Q: What does DD-r2SCAN give for a gallium dopant on a titanium site in rutile TiO2 (total spin moment of 2 μB in the +1 charge state and 1 μB in the 0 charge state) (remark: depends on the cell's size; such values missed their lab check)?
A: The vertical photoluminescence energy for electron capture at charge +1 is 1.75 eV.

Task: estimate the PBE0-D3(BJ)/SMD//B3LYP-D4 with no outer waters result for the aqueous conversion of [Te(C4H3O6)(OH)4]⁻ (octahedral, singlet, ligand bound by 2 alcohol O, protonated at carboxyl O) to [Te(C4H3O6)(OH)4]⁻ (octahedral, singlet, ligand bound by 1 alcohol O and 1 carboxyl O, protonated at alcohol O) (ligand, in any protonation state: L-tartrate) (remark: not checked against measurements).
Answer: standard Gibbs free energy change at 25 °C 2.7 kJ mol⁻¹

Q: What does RPBE on PBEsol geometries give for Au-site Ag impurity at the 60° dislocation (b = 1/2⟨110⟩) in cubic Au in Fm-3m, cubic (dislocation with b = 1/2⟨110⟩ lying along ⟨110⟩ in the (111) slip plane, defect–image distance 8.7 Å along the line) (remark: the same calculation in r2SCAN missed its lab check in other metals; only the best place tried, as it's hardly bound or is repelled)?
A: The binding energy to the dislocation (positive = attractive) is 0.02 eV.

Q: What does r²SCAN give for Ge impurity at the Sigma 11 (113) symmetric tilt boundary about [1-10] in fcc Rh (Rh substitutional site, 1.3 Å off the boundary plane, 1 solute/0.84 nm²) (remark: this method missed its lab check)?
A: The segregation energy relative to a substitutional site in bulk Rh (negative = favorable segregation) is -0.30 eV.

Q: What does r²SCAN give for heavily tellurium-doped β-Ga2O3 (C2/m) with dopants occupying 4.17% of the gallium sites (1.6×10²¹ atoms/cm³) (supercell with periodic neutral dopants, first shell 6 O, lattice vectors of the undoped host (r2SCAN), mirror (m) site symmetry) (remark: not checked against measurements; another form is close in energy, and other methods may prefer it)?
A: The mean Te nearest-neighbour bond length is 2.260 Å, the d_min(Te–NN) is 2.107 Å, the largest first-shell Te–neighbor separation is 2.514 Å, the magnitude of the Te off-centring from the lattice site is 0.37 Å, the net magnetisation per impurity atom is 1 Bohr magnetons and the average nearest-neighbor distance of the replaced atom in the undoped crystal is 1.998 Å.

Task: estimate the PBEsol result for Co substituting for Si at the (113) twin boundary in C54 TiSi2 (one solute atom per 0.72 nm², with a the shortest axis and c the longest) (remark: not checked against measurements; the fracture surfaces are metastable; a lower, rearranged form isn't counted; may depend strongly on the coverage).
Answer: Rice-Wang strengthening energy per solute atom (positive = strengthening, negative = embrittling), solute left at its as-cleaved site 1.04 eV

Task: estimate the r2SCAN+rVV10 result for (Ca, Nb)-codoped w-GaN with Ca on 25% and Nb on 12.5% of cation sites (zero stress, one Ga30Ca12Nb6N48 special quasirandom structure (SQS)) (remark: this method missed its lab check).
Answer: high-frequency dielectric constant perpendicular to the c axis 6.07 and high-frequency dielectric constant parallel to the c axis 6.06

Q: What does PBEsol on rescaled r2SCAN geometries give for a freestanding 0.37-nm-thick (101)-oriented thin film of tetragonal CuAl2 in I4/mcm, tetragonal (6 atomic planes, Al termination top and bottom, bulk-truncated d12(Al–Cu) = 0.34 Å, 300 K, I ∥ [010]) (remark: not checked against measurements)?
A: The relative conductivity σ/σ_bulk (constant-τ approximation, same τ for both) is 0.648.

Task: estimate the result of a mean-field microkinetic model on r2SCAN+rVV10//rev-vdW-DF2 (worse than guessing on published processes) for thermal HfSi ALD (HfBr4 → SiH3Cl) on the Si-terminated (210) face of HfSi (axis convention b < c < a) (doses: 10 Pa for 2 s then 100 Pa for 10 s, with 5 s purges) (remark: this model missed its lab check; no growth of HfSi; that may be false, as this functional puts deposition too far uphill).
Answer: net Hf gain per ALD cycle at a substrate temperature of 100 °C 0.00 atoms/nm², net Si gain per ALD cycle at a substrate temperature of 100 °C 0.00 atoms/nm², net Hf gain per ALD cycle at a substrate temperature of 200 °C 0.00 atoms/nm², net Si gain per ALD cycle at a substrate temperature of 200 °C 0.00 atoms/nm², net Hf gain per ALD cycle at a substrate temperature of 300 °C 0.00 atoms/nm² and net Si gain per ALD cycle at a substrate temperature of 300 °C 0.00 atoms/nm²

Q: What does rev-vdW-DF2 give for an antiparallel bilayer of CdCl2 on SnSe2 midway between AbC AcB and AbC BaC stacking (sites lettered from the bottom, anions in capitals, strained to a common lattice) (remark: not checked against measurements; sensitive to the choice of valence shells)?
A: The E − E(AbC AcB) is 13.50 meV per unit cell and the van der Waals gap (distance between facing atomic planes) is 3.195 Å.

Q: What does optB86b-vdW give for a parallel bilayer of GaSe sliding from AbbA BccB to AbbA CaaC stacking (under a vertical pressure of 4 GPa, sites lettered from the bottom, anions in capitals) (remark: not checked against measurements; sensitive to the choice of valence shells)?
A: The line energy of a shear domain wall in the Frenkel-Kontorova model is 1.210 eV/nm, the tensile domain-wall energy per unit length in the FK model is 1.947 eV/nm and the Frenkel–Kontorova soliton width for a tensile wall is 3.67 nm.

Q: What does transition-state theory on r2SCAN+rVV10 give for the etch step (*O)2Si(OH)2 + H2O(g) + H2O(g) → (*O)Si(OH)3 + *OH + H2O(g) (H2O breaking the Si-O back bond, with a second H2O as the proton's relay; once the site has reacted with 1 H2O) on amorphous SiO2 surface bearing 1.4 free OH groups per square nanometer (reacting Si initially has O nearest neighbors at 1.61, 1.62, 1.63 and 1.63 Å and loses its bond to the one at 1.63 Å, 1.45 nm² cell) (remark: this method missed its lab check on barriers; one patch of a glass that a learned potential made; one site of one small amorphous model; the barrier may be largely the molecule's release from another site; the products lie above the transition state; the surface is metastable, as it has a lower form)?
A: The log10 of the rate constant in s⁻¹ for reaction from the adsorbed state at 25 °C is -3.8, the log10 of the rate constant in s⁻¹ for reaction from the adsorbed state at 250 °C is 3.6 and the log10 of the rate constant in s⁻¹ for reaction from the adsorbed state at 600 °C is 7.6.

Task: estimate the PBE0-D3(BJ)/SMD//B3LYP-D4 result for rupture of the Al-N linkage in the AlF2(H2O)-NHAl(OH)2(H2O) cluster (a model of AlN) by H2O2 with its O-O bond intact, in water (3 addl. explicit H2O, 1 M etchant, alt. path (not lowest found), ligand association at the metal first) (remark: this method missed its lab check; rough, as a constrained structure stands in for a saddle; the metal has fewer neighbors than in many solids, so may react far more easily than its film; the metal may hold too few waters; ωB97M-V's barriers on metals are below measured ones; forms with a further bridge, which can be much lower, were left out).
Answer: Gibbs energy of activation at 25 °C taken as the largest increase from the reactants or any preceding minimum 62.4 kJ mol⁻¹

Q: What does r²SCAN give for an O atom (bonded to 1 In and 2 Ga; 3.81 Å from the defect) at interstitial H (charge +1; as a hydroxyl; nearest metals Ga at 2.3 Å, Zn at 2.5 Å, In at 2.6 Å, Ga at 3.0 Å and In at 3.2 Å) in amorphous In-Ga-Zn oxide (In:Ga:Zn = 2:3:1) (remark: such values missed their lab check; a learned potential made the glass)?
A: The C_Q(¹⁷O) is 5.47 MHz and the quadrupole asymmetry parameter η is 0.28.

Q: What does optB88-vdW//rev-vdW-DF2 give for the reaction TiCpCl2* → TiCpCl* + Cl* on Si/Ti-terminated Ti5Si3(0001) (remark: the same calculation in rev-vdW-DF2 missed its lab check; the program warned about an electronic state; an adsorbate's ring lies on the surface, and has nearly left its metal)?
A: The activation barrier relative to the adsorbed reactant is 0.37 eV.

Task: estimate the LDA on r2SCAN+rVV10 geometries result for Ta in place of Hf at the 180° domain wall on (010) in polar orthorhombic (Pca21) HfO2 (with the tetragonal pattern kept and the polar layers in register, charge +1, defect at (0, 0, 0) of the non-polar parent's cell, one defect per 53 Å² of wall, wall moving with oxygen staying in its cation tetrahedron) (remark: not checked against measurements; uncorrected for its images' field, which can attract the wall; may be far too low, as this method favours a form midway through the step).
Answer: migration barrier for the domain-wall step through the defect, easier direction 0.380 eV and activation energy of the single wall step that crosses the defect, taken in the harder direction 0.400 eV

Task: estimate the ωB97X-D3(BJ) result for the gas-phase abstraction Ir(EtCp)(CO)2 + H → Ir(cyclo[C(CHCH3)CHCHCHCH])(CO)2 + H2.
Answer: ΔS_rxn at 298 K and 1 bar 31.8 J/(mol K) and ΣZPE(products) − ΣZPE(reactants) -11.3 kJ mol⁻¹

Q: What does ωB97M-V/C-PCM//B3LYP-D4 give for Si–N bond cleavage by F⁻ in the silicon nitride cluster model SiF3-NHSiH3 in aqueous solution (microsolvated by 4 extra waters, 1 mol/L etchant, associative route) (remark: this method missed its lab check; ωB97M-V's Si-N barriers are far below those from measured etch rates)?
A: The Gibbs energy of activation at 25 °C taken as the largest increase from the reactants or any preceding minimum is 41.0 kJ mol⁻¹ and the log10 of the Eyring rate constant per bond (s⁻¹) at 25 °C and 1 M etchant is 5.6.

Q: What does DD-r2SCAN give for the gallium-fluorine pair (Ga(Ge)–F(i)) in Ge (lowest-energy configuration for each charge state)?
A: The lowest eigenvalue of the elastic dipole tensor in charge state 0 (positive for lattice expansion) is 4.6 eV, the intermediate eigenvalue of the elastic dipole tensor in charge state 0 (positive for lattice expansion) is 4.9 eV and the largest principal value of the elastic dipole tensor in charge state 0 (positive for lattice expansion) is 13.9 eV.

Task: estimate the r2SCAN+rVV10 result for one H2O molecule in Y2Si2O7 (amorphous) (transition state with closest guest–host pair H···O at 1.35 Å, in one cell's bottleneck centred 1.81 Å from the nearest atom of the glass without the guest) (remark: a learned potential made the glass; bonds of the glass change; for the intact gas, which may also react with the glass; the gas reacts beyond the saddle; a lower path may be missing).
Answer: highest harmonic frequency of the guest (host atoms fixed) 2320 cm⁻¹, 2nd highest guest harmonic frequency in the frozen-host approximation 1770 cm⁻¹, 3rd highest harmonic normal-mode frequency of the gas species with the glass network fixed 1650 cm⁻¹, ω_harm of the guest (4th highest mode, fixed host) 1340 cm⁻¹, ω_harm of the guest (5th highest mode, fixed host) 1140 cm⁻¹ and ω_harm of the guest (6th highest mode, fixed host) 1070 cm⁻¹

Q: What does PBE0-D3(BJ)/SMD//B3LYP-D4 give for the oxidative attack of H2O2 on the Si–Si bond of SiF3–SiH(SiH3)2 (a cluster representing silicon) in water (3 extra explicit H2O, [etchant] = 1 M, multistep oxidation pathway) (remark: this method missed its lab check; the change with temperature is unreliable)?
A: The log10 of the Eyring rate constant per bond (s⁻¹) at 80 °C and 1 M etchant is 4.5.

Task: estimate the PBEsol with a finer k-mesh on r2SCAN+rVV10 geometries result for an MFM capacitor at V = 0 (film: Pca21 ZrO2 (001), both electrodes: W (110)) (single-domain ferroelectric 8 cation planes thick, misfit taken up by straining bcc W, abrupt interfaces, taking P = 0 for cubic fluorite) (remark: the same calculation in r2SCAN+rVV10 missed its lab check; includes any change in the interface's bonding).
Answer: change in the interfacial barrier EC − EF on ferroelectric switching (P away from minus toward the electrode) -0.35 eV

Task: estimate the r2SCAN on HSE06 geometries result for the gold-sodium pair (Au(Si)–Na(i)) in Si (charge +1, spin 1/2, about Cs symmetry, nucleus: Si with 4 Si at 2.35 to 2.44 Å and 1 Na at 2.79 Å, 4.55 Å from the atom with the most spin, mean of 2 alike) (remark: the ground state is unsure; the isotropic part lacks core polarization).
Answer: isotropic HFCC of ²⁹Si -12.8 MHz and A_dip(²⁹Si) (A∥ = A_iso + 2A_dip) -2.85 MHz

Q: What does rev-vdW-DF2//r2SCAN+rVV10 give for the reaction O(surface) + H2S(g) → S(surface) + H2O(g) on initially bare α-Al2O3(0001), after replacing 2.9 O per nm² by S (surface area of 1.37 nm² per cell) (remark: not checked against measurements; a rebuilt layer, which a real surface needn't reach)?
A: The average ΔE of reaction over the coverage range from zero to the present coverage is 0.57 eV and the interval-averaged reaction energy (coverage from 0.7/nm² to the current coverage) is 0.19 eV.